Computed values

When double perovskite Sr₂AlTaO₆ (biaxial ε∥ = +0.5%, (110) plane) is calculated with r2SCAN meta-GGA, the threshold energy for strong absorption (10 per micrometer) is 4.848 eV, the reflectivity R(λ = 589 nm) is 12.64 %, the n(589 nm) is 2.103, the k at 589 nm is 0.000, the n(193 nm) is 1.643 and the k at 193 nm is 0.792. We ran PET-OMat-S (machine-learned potential) on Zn3InAlS6 in R3 and found that its E_f is -0.81 eV per atom. We ran HSE06 hybrid DFT on Pb2Zn3S5 in R3m and found that its calculated min. direct gap is 1.820 eV. When ScGe₂ in #63 (biaxial ε∥ = -1.6%, (001) plane) is calculated with r2SCAN meta-GGA, the volume per atom is 18.0 Å^3/atom.